Simulation summary

compound; space group; system; method; remark; isotropic ¹¹⁹Sn hyperfine coupling a [MHz]; axial ¹¹⁹Sn hyperfine coupling b (A∥ = a + 2b) [MHz]
rutile SnO2; #136; O vacancy (VO), charge +1, spin 1/2, about C2v symmetry, nucleus: Sn with 6 O at 2.05 to 2.09 Å, 4.82 Å from the atom with the most spin, mean of 4 alike; PBEsol on HSE06 geometries; the isotropic part lacks core polarization; -238; -0.52